{"compound": "4H-SiC", "space_group": "P63mc, #186", "system": "substitutional vanadium impurity at the C site, 4H polytype, quasi-cubic C site, neutral charge state with 3 unpaired electrons, V relaxed off-site into an interstitial–vacancy-like pair, defect concentration 1 × 10²⁰ cm⁻³", "method": "PBEsol (partly with r2SCAN force constants) + T-matrix and Boltzmann transport", "remark": "the same calculation in r2SCAN missed its lab check; leaves out scattering by the defect's spin or reorientation; from a small supercell, whose images affect the defect strongly", "average phonon-defect scattering rate at 2 THz due to force-constant changes only [ns⁻¹]": 0.41, "average phonon-defect scattering rate at 3 THz due to force-constant changes only [ns⁻¹]": 2.5, "average phonon-defect scattering rate at 4 THz due to force-constant changes only [ns⁻¹]": 11, "average phonon-defect scattering rate at 6 THz due to force-constant changes only [ns⁻¹]": 140, "average phonon-defect scattering rate at 8 THz due to force-constant changes only [ns⁻¹]": 190, "average phonon-defect scattering rate at 12 THz due to force-constant changes only [ns⁻¹]": 170}